Calculated properties

Compound	Symmetry	Method	Remark	Result
cubic HfN(100) contact on cubic LaAlO₃(110)	-	r²SCAN+rVV10 with HSE06 band edges	this method failed a lab check: a barrier's change between two metals on one substrate	Ec − EF at the interface 0.230 eV; EF − Ev at the interface 4.64 eV
Im-3m Na(110) on I4/mmm Ba2ZrS4(001)	-	r²SCAN+rVV10	this method failed a lab check: work of separation	work of separation W_sep 0.601 J m-2
cubic Cs(110) grown on cubic AlP(110)	-	r²SCAN+rVV10	-	minimum atom–atom distance between film and substrate 3.41 Å; interfacial dipole shift -2.30 eV
monoclinic NbAs₂(20-1) contact on tetragonal Li₂CN₂(100)	-	r²SCAN+rVV10 with HSE06 band edges	this method failed a lab check: a barrier's change between two metals on one substrate	Ec − EF at the interface 2.76 eV; EF − Ev at the interface 2.15 eV
trigonal HfS₂(0001) grown on orthorhombic CuSbS₂(001)	-	r²SCAN+rVV10	-	work of separation W_sep 0.378 J m-2; minimum atom–atom distance between film and substrate 2.40 Å; interfacial dipole shift 0.0940 eV
rhombohedral SnSb₂Te₄(0001) grown on orthorhombic BaGeO₃(001)	-	r²SCAN+rVV10	-	work of separation W_sep 0.277 J m-2; minimum atom–atom distance between film and substrate 3.10 Å; interfacial dipole shift 0.327 eV
Al0.125Ga0.875As/Al0.375Ga0.625As on GaAs(110)	-	HSE06 + spin-orbit coupling	-	CBO (Al₀.₃₇₅Ga₀.₆₂₅As relative to Al₀.₁₂₅Ga₀.₈₇₅As) 0.227 eV; VBO (Al₀.₁₂₅Ga₀.₈₇₅As relative to Al₀.₃₇₅Ga₀.₆₂₅As) 0.144 eV; calculated bandgap of Al₀.₁₂₅Ga₀.₈₇₅As 1.44 eV; calculated bandgap of Al₀.₃₇₅Ga₀.₆₂₅As 1.81 eV
ML WSi₂N₄/PdBi₂	-	r²SCAN+rVV10	-	unrelaxed interfacial cleavage energy 0.306 J m-2; interface distance d 3.62 Å; WF of the contact 3.85 eV; ΔE_vac on adding the sheet -0.268 eV
Mg₂ZnS₃	Cc	r²SCAN+rVV10	-	rigidity modulus 24 GPa; Young's modulus 64 GPa
In0.125Al0.6875Ga0.1875As/GaAs on GaAs(110)	-	HSE06 + spin-orbit coupling	-	CBO (GaAs relative to In₀.₁₂₅Al₀.₆₈₇₅Ga₀.₁₈₇₅As) -0.187 eV; VBO (In₀.₁₂₅Al₀.₆₈₇₅Ga₀.₁₈₇₅As relative to GaAs) -0.309 eV; calculated bandgap of In₀.₁₂₅Al₀.₆₈₇₅Ga₀.₁₈₇₅As 1.80 eV; calculated bandgap of GaAs 1.30 eV
Cu(001)/SnO(001) stack	-	r²SCAN+rVV10	this method failed a lab check: a work of adhesion's change between two substrates	work of separation W_sep 1.29 J m-2; metal–substrate work of adhesion Wa (not exceeding 2σ_metal) 1.29 J m-2; Young–Dupré contact angle 111 °
tetragonal Mn₂Au(001) grown on cubic TbNiSb(100)	-	r²SCAN+rVV10	-	minimum atom–atom distance between film and substrate 2.64 Å; interfacial dipole shift 1.03 eV
AlAsP (P content 12.5%)/GeSn (Sn content 6.25%) interface, strained to Ge (110)	-	HSE06 + spin-orbit coupling	-	VBO (AlAs₀.₈₇₅P₀.₁₂₅ relative to Ge₀.₉₃₇₅Sn₀.₀₆₂₅) -1.46 eV; calculated bandgap of AlAs₀.₈₇₅P₀.₁₂₅ 1.99 eV; calculated bandgap of Ge₀.₉₃₇₅Sn₀.₀₆₂₅ 0.482 eV
W(110) (Im-3m) grown on cubic Ir(110)	-	r²SCAN+rVV10	-	work of separation W_sep 6.14 J m-2; minimum atom–atom distance between film and substrate 2.53 Å; work function of W minus that of Ir -0.0546 eV
cubic VN(100) grown on monoclinic As₂Se₃(010)	-	r²SCAN+rVV10	this method failed a lab check: work of separation	work of separation W_sep 0.508 J m-2
cubic MgAl₂O₄(111) grown on hexagonal MoS₂(0001)	-	r²SCAN+rVV10	-	work of separation W_sep 0.913 J m-2; minimum atom–atom distance between film and substrate 2.33 Å; interfacial dipole shift -0.902 eV